Formula & Case & Functional & Remark & Core-level Co 2p3/2 binding energy (from the Fermi level, calibrated to one measured line) [eV] \\
\hline
adsorbate-free Co (0001) facet & surface Co atom (bonded to 9 Co, and to 3 C of the adsorbate; level with the adsorbate-free surface's top heavy atom) beside intact adsorbed Mo(C6H6)2, 1.19 nm⁻² coverage & r²SCAN ΔSCF on r²SCAN+rVV10 geometries & its lab check passed, but had no case like this; partly dissociated, with a bond stretched by over 18%; its calibration, in a metal, may not carry over; about the mean of a spin-split line & 778.46 \\